Simulation summary

crystal, symmetry, system, functional, remark, result
ruthenium metal, "P63/mmc, No. 194", "tensile loading in the [2-1-13] direction, uniaxial stress state", r²SCAN, -, ρv² of the slowest elastic wave at 5% elongation 141.3 GPa
equiatomic iron-cobalt, "Pm-3m, No. 221", "tensile loading in the [110] direction, uniaxial stress state", GGA-PBEsol, past the first instability in PBEsol, ρv² of the slowest elastic wave at 15% elongation -8.2 GPa; ρv² of the slowest elastic wave at 22.5% elongation -37.5 GPa
zirconium mononitride, "Fm-3m, No. 225", under [110] uniaxial compressive stress, r²SCAN, past the first instability in r2SCAN, ρv² of the softest acoustic phonon as q → 0 (compressive strain ε = 22%) -16.0 GPa; ρv² of the softest acoustic phonon as q → 0 (compressive strain ε = 30%) -95.4 GPa
aluminum arsenide, "F-43m, No. 216", "(111)[11-2] shear at a constant hydrostatic pressure of 8 GPa, other stress components relaxed, stress and strain relative to the hydrostatic state", r²SCAN, -, lowest Christoffel eigenvalue ρv² over all propagation directions at 28% shear strain 5.7 GPa